Formula	Space group	Case	Theory	Remark	Result
ordered Ge1.5Si1.5N4	Pm	+1.5% (100) biaxial strain	PBEsol	-	calculated lowest direct bandgap 3.184 eV
Ba1 Cd2 P2	P-3m1	-	LDA	-	harmonic average of the effective mass of holes over crystal directions 0.155 mₑ
ordered SrZr0.5Hf0.5O3	Amm2	P = 2 GPa	CHGNet 0.3.0 (machine-learned potential)	doubtful	volume per atom 14.3 A^3/atom
Al2 As1 N1	P4/mmm	uniaxial strain ε = -3% along [100]	LDA	-	calculated bandgap energy 0.00 eV